Calculated properties

* a-Si$_3$N$_4$ slab terminated by NH$_2$ (4.3 nm⁻²) and NH (4.3 nm⁻²), reaction N-H* + SiH2I2 → N-SiH2I* + HI, 1.16 nm² supercell, gas pressure 10 Pa: transition-state theory on rev-vdW-DF2//r2SCAN+rVV10 (remark: not checked against measurements; its edge-sharing tetrahedra may be unusually reactive; one patch of a glass that a learned potential made; the adsorbed by-product has given its proton to another atom; the slab has a lower form) Arrhenius activation energy of desorption of the gaseous product (250 °C) 0.95 eV, log10 of the rate constant of desorption of the gaseous product in s⁻¹ (250 °C) 7.0
* methylated amorphous SiO2 (a model of SiOCH), with 2.8 Si-CH3 and 1.4 OH per nm², reaction O-H* + TiBr4 → O-TiBr3* + HBr, 1.45 nm² cell, gas at 10 Pa: transition-state theory on rev-vdW-DF2//r2SCAN+rVV10 (remark: not checked against measurements; one patch of a glass that a learned potential made; the slab may have a lower form) Arrhenius activation energy of desorption of the gaseous product (250 °C) 0.20 eV, log10 of the rate constant of desorption of the gaseous product in s⁻¹ (250 °C) 12.0
* a-HfO$_2$ (6.7 OH/nm²), reaction O-H* + AlMe3 → O-AlMe2* + CH4 (AlMe3 = trimethylaluminium), 1.19 nm² supercell, gas pressure 10 Pa: transition-state theory on rev-vdW-DF2//r2SCAN+rVV10 (remark: not checked against measurements; one patch of a glass that a learned potential made) Arrhenius activation energy of desorption of the gaseous product (250 °C) 0.08 eV, log10 of the rate constant of desorption of the gaseous product in s⁻¹ (250 °C) 12.0
* a-Al$_2$O$_3$ (7.2 OH/nm²), reaction [C2H3O2]* + Mo(MeCp)(CO)2(NO) → [C2H3O2]Mo(MeCp)(CO)(NO)* + CO (Mo(MeCp)(CO)2(NO) = dicarbonyl(methylcyclopentadienyl)(nitrosyl)molybdenum) at a full inhibitor layer of acetic acid (bound by AcOH + OH* → C2H3O2* + H2O; 5.4 per nm²), less one molecule per cell,, 1.11 nm² supercell, gas pressure 10 Pa: transition-state theory on optB88-vdW//r2SCAN+rVV10 (remark: not checked against measurements; one patch of a glass that a learned potential made; the reference layer relaxed to a lower form; the slab has a lower form; with estimated vibrations) Arrhenius activation energy of desorption of the gaseous product (250 °C) 0.17 eV, log10 of the rate constant of desorption of the gaseous product in s⁻¹ (250 °C) 12.2